| crystal | case | functional | remark | result |
|---|---|---|---|---|
| clean (001) surface of Si0.5Ge0.5, 2×1-reconstructed | band of the umbrella of SiH3 bonded to Si (one mode per cell) at the reacting site after the step Si2H6(g) → Si2H5* + H* (at the two atoms of one dimer (bare Si and bare Si)), lateral cell size 2.5 nm² | rev-vdW-DF2 | the product may have lower forms | harmonic wavenumber 827 1/cm |
| a-GaZnO (Ga:Zn = 1:5) | O atom (bonded to 4 Zn at 1.98 to 2.05 Å), quenched sample no. 6, free of defects | DFT-r2SCAN | such values missed their lab check; a learned potential made the glass | ¹⁷O quadrupole coupling constant (C_Q) 1.81 MHz; asymmetry ηQ of the quadrupole coupling tensor 0.89 |
| SiCl4 on Si-terminated Mo3Si(110) with 11.8 N atoms per nm² preadsorbed | simulation cell of 1.35 nm² in the surface plane | r²SCAN+rVV10//rev-vdW-DF2 | the same calculation in rev-vdW-DF2 missed its lab check on clean surfaces; the surface itself rearranges; the layer rearranges into a lower form than its reference; may include a further rebuilding of the surface | surface binding energy of the adsorbate, Eb (negative if bound) -0.57 eV; shift in adsorption energy vs. the clean surface (positive if weaker) -0.09 eV |
| B1 magnesia | (V_O + Ti_Mg) complex, charge +1, spin 1/2, about C2v symmetry, nucleus: Ti with 5 O at 2.01 to 2.13 Å, part of the defect and with the most spin | PBEsol on HSE06 geometries | transition-metal guests' couplings missed their lab check; the orbital term is left out, and may be large | axial component of the ⁴⁷Ti hyperfine tensor, (A∥ − a_iso)/2 15.1 MHz |